First-principles data

formula & space group & system & theory & result \\
\hline
CaSrTe$_{6}$ & P$\bar{4}$ & - & DFT (PBEsol) & lowest zone-center optical phonon frequency (negative if imaginary) 26.79 cm^-1 \\
Ga$_{2}$InBP$_{4}$ & R3m & same cell size and shape as InGa$_{2}$BAs$_{4}$ & MACE-MPA-0 (machine-learned potential) & lowest zone-center optical phonon frequency (negative if imaginary) 50.44 cm^-1 \\
Sc$_{2}$GeO$_{5}$ & Cmc2$_{1}$ & - & DFT (PBEsol) & lowest zone-center optical phonon frequency (negative if imaginary) 57.56 cm^-1; average high-frequency dielectric constant 4.288; n$_{avg}$ (long-wavelength limit, mean over directions) 2.071 \\
Ga2STe2 & Imm2 & at 2 GPa & DFT (PBEsol) & lowest zone-center optical phonon frequency (negative if imaginary) 59.74 cm^-1 \\
Ta$_{2}$Ca$_{2}$O$_{7}$ & Fd$\bar{3}$m & uniaxial [111] strain of -1.5% & DFT (PBEsol) & lowest zone-center optical phonon frequency (negative if imaginary) 46.09 cm^-1; average high-frequency dielectric constant 4.934; n$_{avg}$ (long-wavelength limit, mean over directions) 2.221; optical anisotropy Δn (n$_{e}$ − n$_{o}$) -0.010 \\
NiB$_{4}$ & R$\bar{3}$m & +2% biaxial strain parallel to (0001) & DFT (r2SCAN) & lowest zone-center optical phonon frequency (negative if imaginary) 271.9 cm^-1 \\
In4GaP4Bi & Imm2 & - & DFT (r2SCAN) & lowest zone-center optical phonon frequency (negative if imaginary) 22.58 cm^-1 \\
β-HgS & F-43m & +3% biaxial strain in the (001) plane, other dimensions held & PET-OMAD-S+D3(BJ) (machine-learned potential) & lowest zone-center optical phonon frequency (negative if imaginary) 151.2 cm^-1 \\